Calculated properties

1. gas-phase dissociative ionization e⁻ + Nb(NtBu)F → Nb(NtBu)⁺ + F + 2 e⁻: ωB97M-V//ωB97X-D3(BJ) (remark: not checked against measurements) minimum energy thermochemically required for the reaction at 0 K 12.31 eV
2. gas-phase DEA pathway from SnH$_3$(CF$_3$) to the fragment anion CF$_3$⁻ and its neutral counterpart SnH$_3$: PBE0-D3(BJ)//ωB97X-D3(BJ) (remark: not checked against measurements) minimum energy thermochemically required for the reaction at 0 K 1.19 eV
3. the gas-phase dissociative ionization e⁻ + AsF2Cl → AsF2⁺ + Cl + 2 e⁻: ωB97M-V//ωB97X-D3(BJ) (remark: not checked against measurements) minimum energy thermochemically required for the reaction at 0 K 12.49 eV
4. RuO(OH)$_2$⁺ formation from gas-phase RuO$_2$(OH)$_2$ (e⁻ + RuO$_2$(OH)$_2$ → RuO(OH)$_2$⁺ + O + 2e⁻): PBE0-D3(BJ)//ωB97X-D3(BJ) (remark: not checked against measurements) minimum energy thermochemically required for the reaction at 0 K 13.19 eV
5. NF⁺ formation from gas-phase NHF (e⁻ + NHF → NF⁺ + H + 2e⁻): r2SCAN-D4//ωB97X-D3(BJ) (remark: not checked against measurements) minimum energy thermochemically required for the reaction at 0 K 15.52 eV
6. process e⁻ + HfF$_4$(OH$_2$) → HfF$_4$⁻ + H$_2$O (DEA, gas phase): r2SCAN-D4//ωB97X-D3(BJ) (remark: not checked against measurements) minimum energy thermochemically required for the reaction at 0 K 0.31 eV
7. gas-phase dissociative electron attachment e⁻ + Ge(OH)(acac) → Ge(acac)⁻ + OH, acac: acetylacetonato: r2SCAN-D4//ωB97X-D3(BJ) (remark: not checked against measurements; a ground state's spin is unsure) minimum energy thermochemically required for the reaction at 0 K 3.53 eV
8. the gas-phase dissociative electron attachment e⁻ + AlH(NEtMe) → AlH⁻ + NEtMe: r2SCAN-D4//ωB97X-D3(BJ) (remark: not checked against measurements) minimum energy thermochemically required for the reaction at 0 K 2.17 eV
9. dissociative electron attachment to gas-phase MoCl$_4$Br yielding MoCl$_4$⁻ + Br: B2GP-PLYP-D3(BJ)//ωB97X-D3(BJ) (remark: not checked against measurements) minimum energy thermochemically required for the reaction at 0 K -1.16 eV
10. electron-induced dipolar dissociation of gaseous HCOOH into H⁻ and rearranged O$_2$CH⁺, parent molecule: formic acid: PBE0-D3(BJ)//ωB97X-D3(BJ) (remark: not checked against measurements) minimum energy thermochemically required for the reaction at 0 K 11.61 eV
11. gas-phase dissociative ionization e⁻ + GeMe3(NEtMe) → GeMe2(NEtMe) + CH3⁺ + 2 e⁻: B2GP-PLYP-D3(BJ)//ωB97X-D3(BJ) (remark: not checked against measurements) minimum energy thermochemically required for the reaction at 0 K 13.00 eV
12. gas-phase dissociative ionization e⁻ + SnCpCl3 → SnCl3⁺ + Cp + 2 e⁻: B2GP-PLYP-D3(BJ)//ωB97X-D3(BJ) (remark: not checked against measurements) minimum energy thermochemically required for the reaction at 0 K 11.01 eV
13. H⁻ formation from gaseous AsH$_2$Br by electron-induced ion-pair dissociation, leaving AsHBr⁺: ωB97M-V//ωB97X-D3(BJ) (remark: not checked against measurements) minimum energy thermochemically required for the reaction at 0 K 10.88 eV
14. gas-phase dissociative ionization e⁻ + InMe(OSiH3) → In(OSiH3)⁺ + CH3 + 2 e⁻: CCSD(T)//ωB97X-D3(BJ) (remark: not checked against measurements) minimum energy thermochemically required for the reaction at 0 K 9.86 eV
15. the gas-phase dissociative ionization e⁻ + GeMe(CF3) → Ge(CF3) + CH3⁺ + 2 e⁻: r2SCAN-D4//ωB97X-D3(BJ) (remark: not checked against measurements) minimum energy thermochemically required for the reaction at 0 K 12.80 eV
16. dissociative electron capture by gaseous CHF$_2$CHF$_2$ to give CHF$_2$CHF + F⁻, parent molecule: 1,1,2,2-tetrafluoroethane: PBE0-D3(BJ)//ωB97X-D3(BJ) (remark: not checked against measurements) minimum energy thermochemically required for the reaction at 0 K 1.71 eV